First-principles data

formula & case & functional & remark & result \\
\hline
amorphous phase of In-Ga-Zn-O with 3:1:2 cation stoichiometry & O atom (bonded to 3 In and 1 Zn; 3.92 Å from the defect) at interstitial H (charge +1; as a hydroxyl; nearest metals Zn at 2.4 Å, In at 2.5 Å, In at 2.7 Å, Ga at 3.0 Å and In at 3.0 Å) & LAK on r²SCAN geometries & such values missed their lab check; a learned potential made the glass & ¹⁷O QCC (C_Q) -2.40 MHz \\
polar Pca2₁ Hf$_{0.5}$Zr$_{0.5}$O$_{2}$ containing La on 6.25% of cation sites together with compensating O-site vacancies on 1.56% of O sites & (001) film, -2% biaxial strain, Hf$_{15}$Zr$_{15}$La$_{2}$O$_{63}$ SQS cell, single domain, axis 1 = long axis, axis 3 ∥ P (fluorite reference) & LDA & not checked against measurements & piezoelectric coefficient e$_{31}$ -0.68 C/m2; piezoelectric coefficient e$_{32}$ -1.82 C/m2; piezoelectric coefficient e$_{15}$ 0.02 C/m2; piezoelectric coefficient e$_{24}$ 0.85 C/m2 \\
amorphous Ga-Zn oxide (Ga:Zn = 1:1) & O atom (neighbours Ga at 1.86 Å (which has 4 O), Ga at 1.89 Å (4 O), Zn at 1.96 Å (4 O); 3.16 Å from the defect) at an O vacancy (charge +2; the missing O was bonded to 2 Ga and 1 Zn; nearest metals Zn at 2.7 Å, Ga at 2.7 Å, Ga at 3.1 Å, Zn at 3.7 Å and Ga at 3.8 Å) & r²SCAN ΔSCF & not checked against measurements; a learned potential made the glass; without the cell's charged background, about 0.2 eV higher per unit of positive charge & E$_{B}$(O 1s) − ⟨E$_{B}$(O 1s, defect-free film)⟩ 0.68 eV \\
SiH$_{3}$SiH$_{2}$(ads) → SiH$_{3}$(ads) + SiH$_{2}$(ads) on W(110) & - & harmonic transition-state theory on optB88-vdW//rev-vdW-DF2 & the same calculation in rev-vdW-DF2 missed its lab check on barriers; the path may rise further; the barrier may be far too high, as the path may not begin at the reactant's lowest pose; only an estimate, as no saddle converged; further bonds break past the saddle & log₁₀(k_−1/s⁻¹), reverse step, per site with θ = 1 for each reacting adsorbate, T = 300 °C -5.3 \\
a single Mo adatom on monolayer MoS2 under 3% of biaxial tension & - & transition-state theory on HSE06//r²SCAN+rVV10 with r²SCAN+rVV10's prefactor & the same calculation in r2SCAN+rVV10 missed its lab check on barriers; assumes that the spin changes freely along the path & Γ$_{hop}$ per path in the easiest direction at 25 °C 3.9e-11 s⁻¹; Γ$_{hop}$ per path in the easiest direction at 100 °C 2.8e-06 s⁻¹; Γ$_{hop}$ per path in the easiest direction at 250 °C 0.96 s⁻¹; Γ$_{hop}$ per path in the easiest direction at 400 °C 1100 s⁻¹ \\
adsorbed Al(C$_{2}$H$_{5}$)Cl$_{2}$ on Al/Ir-terminated IrAl(110) & - & rev-vdW-DF2 & this method missed its lab check on binding energies & harmonic Gibbs free energy of adsorption at 10 Pa and 200 °C -0.66 eV; harmonic Gibbs free energy of adsorption at 10 Pa and 300 °C -0.38 eV; harmonic Gibbs free energy of adsorption at 10 Pa and 400 °C -0.11 eV \\
system of one HCl molecule and an unsupported graphene layer with a benzene-like C6 unit cut out and each of the 6 rim atoms functionalized with one H & - & transition-state theory on RPBE-D3(0) on r²SCAN+rVV10 geometries & not checked against measurements; rough, by a factor of ten or more; no tunnelling & log10 of the through-sheet barrier-crossing rate (s⁻¹ per pore, from the gas phase at 1 bar, 25 °C) -32.4; log10 of the through-sheet barrier-crossing rate (s⁻¹ per pore, from the gas phase at 1 bar, 400 °C) -11.8 \\
H-covered Si(001)-2×1 with unrebonded SB steps & reaction SiCl4(g) + H* → SiCl3* + HCl(g) (exchange with a surface group; the two bonds swap partners) at a surface Si atom at a step's edge, 4.73 nm² cell & RPBE//r²SCAN+rVV10 & not checked against measurements & activation energy from the adsorbed state 3.23 eV; apparent barrier referenced to separated reactants 3.41 eV; reverse barrier from the adsorbed products 1.84 eV; overall energy barrier including desorption (largest rise from any state to a later one) 3.41 eV \\
cyclic adsorbate cyclo[C(CHCH)CHCHCHCHCH] on a Mo(321) slab & - & optB88-vdW//rev-vdW-DF2 & the same calculation in rev-vdW-DF2 missed its lab check & formation energy ΔE$_{f}$ with respect to gaseous CH$_{4}$ and H$_{2}$ 5.72 eV \\
dissociation of PtI$_{3}$ into PtI$_{2}$ and I in the gas phase & - & ωB97M-V//ωB97X-D3(BJ) & not checked against measurements; includes a large, rough spin-orbit shift & ΔE$_{diss}$(0 K) 1.17 eV \\
amorphous AlN & one H2O molecule, at one cell's lowest site, centred 2.11 Å from the nearest atom of the undisturbed glass, closest contact H to N 1.39 Å & r²SCAN on r²SCAN+rVV10 geometries & not checked against measurements; a learned potential made the glass; for the intact gas, which may also react with the glass & ΔE$_{sol}$ (free gas → dissolved state, negative if exothermic) 0.94 eV \\
isolated GaN(11$\bar{2}$0) slab of 16 cation planes built from the P6_3mc wurtzite phase & zero adsorbate coverage & r²SCAN+rVV10 & not checked against measurements; the k-mesh can miss a band edge & ionisation energy (mean of both faces) 6.10 eV; mean electron affinity of the two faces 3.89 eV; computed E$_{gap}$ (counting any surface states) 2.21 eV \\